First-principles data

Si, complex formed by an In substitutional and a Zn substitutional, charge 0, spin 1/2, about Cs symmetry, nucleus: Si with 3 Si at 2.33 to 2.37 Å and 1 Zn at 2.38 Å, with the most spin, mean of 2 alike by hybrid DFT (HSE06) (remark: the cell is far too small for this state; the isotropic part lacks core polarization) → ²⁹Si a_iso -35.2 MHz, axial spin-dipolar term b of the ²⁹Si A-tensor (A∥ = a_iso + 2b) -16.4 MHz
the gas-phase protolysis Ir(EtCp)(chd) + CH3OH → Ir(CH3O)(chd) + EtCpH, EtCpH: 1-ethylcyclopentadiene, chd: 1,3-cyclohexadiene by ωB97X-D3(BJ) → r_Ir–O (new bond in product 1) 1.88 Å, Mayer bond order (MBO) of the newly formed Ir–O bond in the first product 0.93, Hirshfeld charge of Ir in the first product 0.20 e, distance between the newly bonded H and C atoms in the second product 1.11 Å, MBO of the newly formed H–C bond in product 2 0.92
one Ag atom on free-standing pristine monolayer 1T-ZrS2 by rev-vdW-DF2 on r²SCAN+rVV10 geometries (remark: the same calculation in r2SCAN+rVV10 missed its lab check) → binding strength at the deepest site, measured from the isolated atom (positive if bound) 1.49 eV
amorphous InGaO_x (In/Ga = 1/1), O atom (bonded to 3 Ga; 2.54 Å from the defect) at an O vacancy (charge +2; the missing O was bonded to 2 In and 1 Ga; nearest metals In at 2.2 Å, In at 2.2 Å, Ga at 2.3 Å, Ga at 3.5 Å and Ga at 3.5 Å) by DFT (r2SCAN) (remark: such values missed their lab check; a learned potential made the glass) → C_Q(¹⁷O) 5.18 MHz, quadrupole asymmetry parameter η 0.15
interstitial Co atom in organosilicate glass (SiCOH) with CH3:Si = 1:1, charge state 0, averaged over cells by DFT (r2SCAN) (remark: not checked against measurements; the glass is a bond-switching model; charge or spin leaves the guest in some cells; an electronic state is unsure; a lower path may be missing; a saddle is unconfirmed) → migration barrier over 10 Å from the lowest-energy site 2.00 eV
reduced-density amorphous InGaZnO4 (ρ = 4.75 g cm⁻³), In atom (neighbours O at 2.05, 2.06, 2.07 and 2.11 Å; nearest metal Ga at 2.89 Å; 2.97 Å from the defect) at an O vacancy (charge +2; the missing O was bonded to 2 In and 2 Zn; nearest metals Zn at 1.9 Å, Zn at 2.3 Å, In at 2.3 Å, In at 3.0 Å and Zn at 3.3 Å) by DFT (r2SCAN) (remark: such values missed their lab check, which had only other elements; a learned potential made the glass; the structure isn't a minimum in HSE06; includes a lasting rearrangement of the glass) → C_Q(¹¹⁵In) 322 MHz, quadrupole asymmetry parameter η 0.83
reaction AlH2(Cp)* → AlH2* + (Cp)* on Al-terminated γ-TiAl(110) by harmonic transition-state theory on RPBE//rev-vdW-DF2 → log10 of the reverse rate constant in s⁻¹ at 300 °C, per site at unit coverages 9.7, log₁₀ of the surface reaction probability per collision from the gas phase at 300 °C -0.2
gas-phase reaction Ru(CO)5 → Ru(CO)4 + CO by PBE0-D3(BJ) → r(Ru-C), leaving ligand, reactant geometry 1.942 Å, total Mayer-Wiberg bond order to the leaving ligand 0.80, relaxed force constant of the cleaved bond, before cleavage 254 N/m, Bader charge of the leaving ligand in the reactant -0.11 e, vertical electronic dissociation energy (unrelaxed fragments) 231 kJ mol⁻¹
conversion of Ta(NH3)Cl2* to Ta(HCl)(NH2)Cl* on N-terminated ε-TaN(10-11) by optB88-vdW//rev-vdW-DF2 (remark: the same calculation in rev-vdW-DF2 missed its lab check; further bonds break past the saddle) → forward activation barrier from the adsorbed reactant 1.94 eV
dried a-SiO2 slab with a free OH coverage of 1.4 nm⁻² and strained Si exposed at the surface, N atom (in C6H18MoN3; bonded to 2 C and Mo; one of 3 alike) of reacted Mo(NMe2)4 (split into C6H18MoN3 (on O) and C2H6N (on Si)), coverage 0.69 × 10¹⁴ cm⁻² by HSE06 ΔSCF on r²SCAN+rVV10 geometries (remark: not checked against measurements; one small patch, and a learned potential made the glass; the surface is metastable, as it has a lower form; other products may be lower) → core-level N 1s binding-energy shift (relative to N bonded to 2 C and Mo in gaseous Mo(NMe2)4) 0.09 eV
CoSi2 in Fm-3m, free-standing 1.24 nm thick (100) film, 9 atomic layers, both faces Si-terminated, with 7.1 F atoms/nm² adsorbed in an ordered layer on the top face, 300 K, current along [001] by RPBE on rescaled r²SCAN geometries (remark: not checked against measurements) → ballistic conductance per unit width at E − E_F = -0.2 eV 12.8 G₀/nm, ballistic conductance per unit width at E − E_F = -0.1 eV 12.5 G₀/nm, ballistic conductance per unit width at E − E_F = +0.1 eV 11.7 G₀/nm, ballistic conductance per unit width at E − E_F = +0.2 eV 10.6 G₀/nm
the reaction Al(CH3)2ClF* → Al(CH3)2F* + Cl* on Al-terminated RuAl(100) by harmonic transition-state theory on optB88-vdW//rev-vdW-DF2 (remark: the same calculation in rev-vdW-DF2 missed its lab check on barriers) → log10 of the forward rate constant in s⁻¹ at 200 °C 9.5, log10 of the forward rate constant in s⁻¹ at 300 °C 9.8, log10 of the forward rate constant in s⁻¹ at 400 °C 10.0, log10 of the reverse rate constant in s⁻¹ at 300 °C, per site at unit coverages 11.0
gas-phase reaction BH2(NiPr2) → BH2(NHiPr) + propene by PBE0-D3(BJ) → size of the imaginary frequency along the reaction coordinate at the transition state 1960 1/cm, d_TS(C-H), breaking bond 1.319 Å, d_TS(N-C), breaking bond 2.220 Å, d(N-H) of the forming bond in the transition state 1.482 Å
perovskite SrTiO3, stress-free, space group Cc by r²SCAN+rVV10 (remark: not checked against measurements; its symmetry isn't settled) → avg. bond distance for Sr 2.743 Å, shortest Sr bond length 2.633 Å, Sr effective coordination number 11.7, maximum Sr displacement from the ideal position 0.04 Å, avg. bond distance for Ti 1.949 Å, shortest Ti bond length 1.918 Å
Co in #194, brittle cleavage along a (0001) sheet of Be solutes occupying Co lattice sites, 4.78 Be atoms/nm² (1 per 4 primitive surface cells), charge-neutral supercell, cleaved between atomic layers 1.98 Å apart by DFT (PBEsol) (remark: not checked against measurements) → change in unrelaxed cleavage energy per Be atom with respect to the pristine crystal -0.17 eV, ideal cleavage strength (rigid separation) 35.5 GPa, relative shift of the maximum traction from the pure-crystal value -2.1 %
TiSi2 in Fddd, randomly placed interstitial O atoms, 6.2 per 100 lattice sites by LDA on PBEsol geometries (remark: the interstitials may not be on their most stable site) → DOS at E_F 0.33 states/(eV atom)
a-Al2O3 (7.2 F/nm²), surface O atom (bonded to 2 Al, and to Hf of the adsorbate; 1.7 Å below the adsorbate-free surface's top heavy atom) beside reacted HfCl4 (split into Cl3Hf (on F and O) and Cl (on Al)), coverage 0.90 × 10¹⁴ cm⁻² by r²SCAN+rVV10 (remark: one small patch, and a learned potential made the glass; the surface is metastable, as it has a lower form; other products may be lower) → shortest O–Al bond length 1.76 Å, longest O–Al bond 1.84 Å, r(O_surf–Hf_ads) 2.24 Å
(0001)-oriented SiC (4H polytype) with one OH bonded to each uppermost silicon atom, band of the Si-C stretch of CH3 bonded to Si (mixed with the rock of CH3 bonded to Si; 2 modes per cell) at the reacting site after the step O-H* + SiMe3(NMe2) → O-SiMe3* + HNMe2, 1.0 nm² per periodic cell by rev-vdW-DF2 (remark: not checked against measurements; an idealized termination; the product may have lower forms) → absolute IR intensity A per cell (E-field perpendicular to the surface) 0.2 km/mol
TiO2:Ga,Li (rutile, 2 Ga_Ti + 2 Li_i in 8 f.u.), most stable of the configurations considered, sp. gr. C2, a ≤ b (ideal rutile axes), single domain at 0 K, cell fixed at its stress-free shape and volume by DFT (LDA) (remark: the same calculation in r2SCAN+rVV10 missed its lab check; functionals give different forms of the rutile cell; undoped rutile TiO2 comes out much too soft) → ⟨ε_s⟩ 49.0, static relative permittivity along the a axis 38.8, b-axis static dielectric constant 40.1, static k value in the c direction 68.3
Langmuir–Hinshelwood step MoCl4* + B* → MoCl3* + BCl* on the (110) surface of Mo precovered with 23.2 B per nm², slab cell with a surface area of 1.12 nm² by optB88-vdW//rev-vdW-DF2 (remark: the same calculation in rev-vdW-DF2 missed its lab check on clean surfaces' barriers; an adsorbed state may be short-lived; the barrier may be too high, as the path starts above the reactants' lowest state) → activation barrier with respect to the separately adsorbed reactants 0.92 eV
zircon-type HfSiO4, complex formed by N at the O position and a H interstitial, charge -1, spin 1/2, about C1 symmetry, nucleus: O with 1 Si at 1.61 Å and 2 Hf at 2.18 to 2.19 Å, 2.19 Å from the atom with the most spin by DD-PBE0 on HSE06 geometries (remark: this charge is never the stable one) → isotropic ¹⁷O hyperfine constant A_iso 7.45 MHz, uniaxial hyperfine constant b of the oxygen-17 nucleus (A∥ = a + 2b) -1.54 MHz, N↑ − N↓ in the atom's Voronoi cell 0.045 electrons
the Σ19 (331)[1-10] symmetric tilt grain boundary in fcc Ir by RPBE (remark: the same calculation in r2SCAN missed its lab check) → grain boundary energy per unit area 1.303 J/m²
isolated slab with 8 metal-atom layers built from bulk ferroelectric Pca21 ZrO2 in the (101) orientation, polar axis c, with 1 × (3 O replaced by 2 N) on each face per 37 Å² cell, faces named by its polarization as cut by r²SCAN+rVV10 (remark: not checked against measurements; the film left that phase as it relaxed, and what it became depends on the search) → excess energy normalised to surface area, averaged over both sides, taking the crystal and free NH3 and H2O at 0 K as zero 3.923 J/m², ΔE vs. bulk m-phase (P21/c) and free NH3 and H2O at 0 K 1169.8 meV per cation, total energy change from the clean film per replacement of 3 O by 2 N, with NH3 uptake and H2O release (exothermic if negative) 4.120 eV, vacuum level (VL) offset of the +P face with respect to the −P face -0.05 eV
pristine W(110), reaction [C2H3O2]* + HfCp2Me2 → Me* + [C2H3O2]Hf(C5H5)2Me* (HfCp2Me2 = bis(cyclopentadienyl)dimethylhafnium) at a full inhibitor layer of acetic acid (bound by AcOH → C2H3O2* + ½ H2; 7.4 per nm²), 1.48 nm² periodic slab, gas held at 10 Pa by transition-state theory on rev-vdW-DF2//r²SCAN+rVV10 (remark: not checked against measurements; from a constrained structure, not a true saddle; the final products' energy is unknown; with estimated vibrations) → log₁₀ of the net reaction rate per surface site (s⁻¹) at 150 °C, side reactions ignored -85.7, log₁₀ of the net reaction rate per surface site (s⁻¹) at 250 °C, side reactions ignored -70.1, log₁₀ of the net reaction rate per surface site (s⁻¹) at 350 °C, side reactions ignored -59.5
anatase-type TiO2 with Hf occupying 4 of the Ti sites in 8 formula units, stress-free P21 structure, one SQS configuration, indexed on the ideal anatase cell with a ≤ b, 0 K single-domain value at constant strain by DFT (LDA) (remark: the same calculation in r2SCAN+rVV10 missed its lab check; a very soft mode makes the permittivity uncertain along one axis; the cell is polar, so this may be a frozen ferroelectric's response) → ⟨ε_s⟩ 83.3, static relative permittivity along the a axis 115, b-axis static dielectric constant 115, static k value in the c direction 19.0
wurtzite AlN in P63mc, interstitial O, charge -2 by DFT (r2SCAN) → O self-force constant along the softest principal axis 15.8 eV/Å², middle eigenvalue of the on-site force-constant matrix of O 27.0 eV/Å², on-site spring constant k_max of oxygen in the direction of greatest stiffness 27.0 eV/Å²
Ru(10-11): cyclo[CCH(O)CH2CH2CHCH]* → cyclo[CCH(O)CH2CHCHCH]* + H* by rev-vdW-DF2 (remark: this method missed its lab check) → forward activation barrier from the adsorbed reactant 0.30 eV
Ta(C2H4)Br4(ads) on Al3Ta(110) with Al termination by r²SCAN+rVV10//rev-vdW-DF2 (remark: the same calculation in rev-vdW-DF2 missed its lab check) → formation energy ΔE_f with respect to solid tantalum and gaseous HBr, CH4 and H2 -3.62 eV
polar orthorhombic (Pca21) ZrO2 with Mn on 6.25% of the cation sites and compensating vacancies on 3.12% of the O sites, stress-free, one quasi-random Zr30Mn2O62 cell by r²SCAN+rVV10 → mean Mn charge state from Bader partitioning, positive for electron loss 1.50 e, mean Zr charge state from Bader partitioning, positive for electron loss 2.68 e, mean O charge state from Bader partitioning, positive for electron loss -1.35 e
a-Al2O3-coated a-InGaZn4O7, model's 2 O atoms bonded to two Al and one Ga in the amorphous Al2O3 in a stack by PBEsol on HSE06 geometries (remark: atoms' shifts narrowly missed their lab check; one small model of the interface; includes this model's interface dipole) → average initial-state O 1s core-level shift relative to the mean binding energy inside the amorphous InGaZn4O7 0.02 eV, minimum initial-state O 1s core-level shift relative to the mean line inside the amorphous InGaZn4O7 -0.08 eV, maximum initial-state O 1s binding energy minus the corresponding average inside the amorphous InGaZn4O7 0.12 eV
native copper oxide modeled as Cu2O(100) with 5.6 bridging OH nm⁻², reaction [C2H5O]* + MoCl5 → Cl* + [C2H5O]MoCl4 at a full inhibitor layer of ethanol (bound by EtOH + OH* → C2H5O* + H2O; 5.6 per nm²), less one molecule per cell,, in-plane cell area 1.43 nm² by r²SCAN+rVV10 (remark: not checked against measurements; other bonds change too) → energy of the separated products relative to the separated reactants -0.85 eV
fluorinated m-HfO2(-111) (18.3 F/nm²), one impact of a neutral 25 eV Ar atom, incident along the normal, aimed at a point 0.1 Å from the highest Hf atom, on a line that passes 0.54 Å from F 1.8 Å above the top and 0.10 Å from Hf at the top, slab at 0 K, depths below the host's highest atom, negative above it by r²SCAN molecular dynamics (remark: one trajectory, not a mean) → projectile depth after 43.4 fs -1.96 Å, projectile depth after 61.1 fs -1.79 Å, projectile depth after 99.3 fs -2.50 Å, projectile depth after 117.3 fs -2.99 Å, projectile depth after 132.3 fs -3.44 Å, projectile depth after 162.3 fs -4.37 Å